Simulation summary

| formula | symmetry | case | theory | remark | result |
|---|---|---|---|---|---|
| wurtzite AlN | P63mc | Ta on Al's site, charge 0, spin 1, about C3v symmetry, nucleus: Al with 4 N at 1.86 to 1.90 Å, 3.19 Å from the atom with the most spin, mean of 6 alike | PBEsol on HSE06 geometries | the isotropic part lacks core polarization | isotropic ²⁷Al hyperfine coupling a 10.3 MHz; axial ²⁷Al hyperfine coupling b (A∥ = a + 2b) 0.71 MHz |
| a bilayer of α-In2Se3-type In2S3 (fourfold side down) on α-In2Se3-type In2S3 (fourfold side up) sliding from AcBbA BcCaB to AcBbA CaAbC stacking | - | under a vertical pressure of 1 GPa, sites lettered from the bottom, anions in capitals | rev-vdW-DF2 | not checked against measurements; a layer's own planes slip at some shifts, so it may keep its form only by symmetry | lattice constant (fixed at the lone layer's) 3.891 Å; change in the electrostatic potential step (vacuum above minus below) -26.3 mV; switchable 2D polarization (half the magnitude of the change in the vertical dipole per area) 0.116 pC/m; peak interlayer shear stress 541 MPa |
| antiferrodistortive SrTiO3 | - | substitutional Tc on the Ti site, spin magnetic moments of 3 and 2 μB in charge states 0 and -1, respectively | r²SCAN | one charge would lose its carrier to a band; depends on the cell's size; may include a distortion of the host itself; such values missed their lab check | relaxation energy (charge 0, from the geometry of charge -1) 0.38 eV; Huang Rhys factor (charge 0, from the geometry of charge -1) 8.0; effective phonon energy (charge 0, along the 0/-1 configuration coordinate) 15 meV; relaxation energy (charge -1, from the geometry of charge 0) 0.38 eV; Huang Rhys factor (charge -1, from the geometry of charge 0) 9.4; effective phonon energy (charge -1, along the 0/-1 configuration coordinate) 12 meV |
| ordered Hf0.5Zr0.5O2 | Pc, #7 | defect pair of substitutional C on the O site and interstitial H, O site, 1 Hf + 2 Zr neighbours at a mean 2.11 Å, net moment 0 μB at charge +1 and 1 μB at charge 0 | HISS | a lower electronic state was found; one charge is never the lowest (negative U); one vibration describes it poorly; from an extrapolated curve; such values missed their lab check | Huang Rhys factor (charge 0, from the geometry of charge +1) 89 |
| gas-phase ligand exchange WH2Cp2 + Al(N(CH3)2)3 → WH(N(CH3)2)Cp2 + AlH(N(CH3)2)2 | - | - | ωB97X-D3(BJ) | - | activation entropy at 298 K and 1 bar (from separated reactants, singlet path) -206.3 J/(mol K); zero-point contribution to the activation enthalpy (from separated reactants, singlet path) 0.8 kJ/mol |
| Ti(C6H6)2(g) + 1/2 Si2H6(g) → TiSi(s) + 2 C6H6(g) + 3/2 H2(g) | - | - | r2SCAN+rVV10//rev-vdW-DF2 | this method missed its lab check, putting depositions too far uphill | electronic reaction energy -1.67 eV; reaction free energy with each gas at 1 bar (200 °C) -2.79 eV; reaction free energy with each gas at 1 bar (300 °C) -3.01 eV; reaction free energy with each gas at 1 bar (400 °C) -3.23 eV |
| amorphous oxide with a metal composition of In:Ga:Zn = 3:1:1 | - | O atom (bonded to 3 In; 3.98 Å from the defect) at an O vacancy (charge 0; the missing O was bonded to 2 In and 2 Zn; nearest metals Zn at 1.5 Å, In at 1.9 Å, In at 2.3 Å, Zn at 2.3 Å and Zn at 3.5 Å) | r²SCAN | such values missed their lab check; a learned potential made the glass; it may ionize in a larger cell | quadrupole coupling C_Q of ¹⁷O 5.52 MHz; field-gradient asymmetry η 0.39 |
| amorphous AlOF | - | ligand transfer F* + AlCl2(CH3) → Cl* + AlFCl(CH3), which hands Cl to a top Al atom (originally bonded to 4 F and 2 O), 1.39 nm^2 surface supercell | ωB97M-V//r2SCAN+rVV10 | r2SCAN+rVV10 missed its lab check on barriers; a lower path may exist; one site of one small amorphous model; the barrier may be largely the molecule's release from another site; the starting site has a lower form | activation barrier (from the adsorbed state) 1.33 eV; transition-state energy (relative to the separated reactants) -0.37 eV; reverse barrier (from the adsorbed products) 1.09 eV |
| Mg3CdTe4 | P-43m | vanadium (V, which isn't a vacancy) on Cd's site, an ordered alloy | HSE06 | this method missed its lab check | highest stable charge 1 e; lowest stable charge 0.00 e |
| Ge(001) surface with a 2×1 surface unit cell and H termination | - | neutral Pb atom on Ge's site, periodic surface cell, 1.28 nm² | r2SCAN+rVV10 | - | mean length of the Pb atom's bonds to the host (in the top atomic layer) 2.69 Å; mean length of the Pb atom's bonds to the host (in the second atomic layer) 2.68 Å; mean length of the Pb atom's bonds to the host (in the third atomic layer (between the dimer rows)) 2.67 Å; mean length of the Pb atom's bonds to the host (in the third atomic layer (under a dimer row)) 2.64 Å; mean length of the Pb atom's bonds to the host (in the fourth atomic layer (between the dimer rows)) 2.65 Å; mean length of the Pb atom's bonds to the host (in the fourth atomic layer (under a dimer row)) 2.62 Å |
| Si | - | defect pair of a substitutional Au atom and interstitial Li, spin magnetic moments of 3 and 2 μB in charge states +1 and 0, respectively | HISS | the spin is unsure; such values missed their lab check | emission width at 0 K (electron capture at charge +1) 0.13 eV; emission width at 0 K (hole capture at charge 0) 0.13 eV |
| bare Al(111) surface | - | N atom (bonded to 2 C and Hf, and to Al of the surface) of intact adsorbed HfCp(NMe2)3, 0.91 nm⁻² coverage | RPBE ΔSCF on r2SCAN+rVV10 geometries | not checked against measurements; the hole is probably overscreened in this small cell | core-level N 1s binding-energy shift (relative to N bonded to 2 C and Hf in gaseous HfCp(NMe2)3, a mean over 3 such atoms, after adding the adsorbate-free surface's work function) 0.49 eV |
| baddeleyite-type HfO2 | - | defect pair of substitutional Zr on the Hf site and interstitial Cu, charge 0, spin 1/2, about C1 symmetry, nucleus: Zr with 7 O at 2.10 to 2.32 Å and 1 Cu at 2.55 Å, part of the defect and with the most spin | PBEsol on HSE06 geometries | hardly checked against measurements for such a metal; this charge is never the stable one; much of the isotropic part may be the PAW potential's error; the isotropic part is numerically unsure by about 3 MHz; the orbital term is left out, and may be large; the isotropic part lacks core polarization | isotropic ⁹¹Zr hyperfine coupling a 2.62 MHz |
| amorphous Si3N4 with 4.3 NH2 and 4.3 NH per nm² | - | etch step (*N)3Si(NH2) + HF(g) → (*N)2SiF(NH2) + *NH (HF breaking the Si-N back bond), at the Si that starts bonded to N at 1.73, N at 1.73, N at 1.79 and N at 1.79 Å, whose 1.79 Å bond breaks, 1.16 nm² cell | RPBE//r2SCAN+rVV10 | not checked against measurements; one patch of a glass that a learned potential made; one site of one small amorphous model; the surface is metastable, as it has a lower form | adsorption energy before reaction (negative if bound) -0.64 eV |
| Ru(0001)/w-Al0.67Sc0.33N(0001)/Ru(0001) junction in short circuit | - | 8 cation planes thick, ordered alloy with zigzag chains of the rarer cation, hcp Ru strained to fit the film, abrupt single-domain model, with 1/3 N removed for each outermost cation at its top interface, polarized away from the top interface | RPBE on r2SCAN+rVV10 geometries | not checked against measurements | out-of-plane electric field in the film (negative if it opposes the polarization) 2.3 MV/cm |
| low-cristobalite SiO2(101) (single-silanol coverage: 4.9 nm⁻²) | - | band of the Hf-Cl stretch of Cl bonded to Hf (one mode per cell) at the reacting site after the step O-HfCl3* + H2 → O-HfHCl2* + HCl (earlier: HfCl4 binds at O-H and loses Cl as HCl), supercell cross-section 1.6 nm² | PBEsol | the product may have lower forms | mean length of the stretching bonds 2.308 Å |